Calculated properties

PET-OMAD-S+D3(BJ) (machine-learned potential) predicts that AgCuAl₂S₂Te₂ (No. 5) has a ΔH_f of -0.5 eV atom⁻¹.
hybrid DFT (HSE06) gives Y6BiO12 (R-3) (-1.5% biaxial strain in the (11-20) plane) a calculated VBM–CBM gap of 0.0 eV.
DFT (PBEsol) gives La₃GeTe₂ (No. 164) a softest optical mode frequency at q = 0 (negative if unstable) of 70.21 cm⁻¹, a basal-plane resistivity due to electron-phonon scattering at 300 K of 32.94 μΩ·cm, a c-axis ρ_e-ph at 300 K of 30.72 μΩ·cm, an electron-phonon mass enhancement parameter λ of 0.255 and an average distance an electron travels between collisions at 300 K of 8.586 nm.
DFT (r2SCAN) predicts that WCu₅Al₄ (No. 123) has a ΔH_f of -0.1 eV atom⁻¹.
DFT (r2SCAN) predicts that Mg4Te7O (R3) (remark: doubtful: the cell and its end members may not have kept one structure) has an energy relative to the composition-weighted average of MgO₂ and MgTe₂ in their Pa3̄ forms of 58.85 meV per atom.
hybrid DFT (HSE06) predicts that AlBiO₃ (No. 12) ((001) plane strained biaxially by -1%) has a calculated VBM–CBM gap of 3.7 eV.
r2SCAN+SOC predicts that TaAgAl (No. 129) has an average DOS within approximately ±0.2 eV of the Fermi level of 0.433 states/eV per atom.
rVV10 gives NbOClBr₂ (No. 5) (-1.6% [100] uniaxial strain) a softest optical mode frequency at q = 0 (negative if unstable) of 41.22 cm⁻¹.
r2SCAN+rVV10 predicts that GaSbTe₃ (No. 11) (remark: doubtful: the gap is so narrow that the bands may be crossed or inverted) has a calculated smallest valence-to-conduction band gap at the same k-point of 0.367 eV.
PET-MAD-S 1.6 (machine-learned potential) predicts that ScW5 (Cmmm) (remark: without LO-TO splitting) has a highest optical phonon frequency at Γ of 290 cm⁻¹.
hybrid DFT (HSE06) predicts that GeSiCSn (No. 9) (at 5 GPa) has an a of 7.393 Å, a b-axis length of 7.394 Å, a c-axis length of 6.071 Å, a mass per unit volume of 5.644 g/cm3, a mean nearest-neighbour (NN) spacing of 2.087 Å and a shortest Si–X distance (X in the first shell) of 1.897 Å.
DFT (LDA) predicts that MgLaCuP₂ (No. 156) has a softest optical mode frequency at q = 0 (negative if unstable) of 104.2 cm⁻¹.